First-principles data

## ALD surface step CH3OH* + F* → CH3O* + HF* on Mo(110) with 7.1 nm⁻² of preadsorbed F, surface cell area 1.12 nm²
RPBE//rev-vdW-DF2 results
remark: the layer rearranges into a higher form than its reference, and a lower one may exist; an adsorbed state may be short-lived
reverse activation energy relative to the separately adsorbed products: 0.24 eV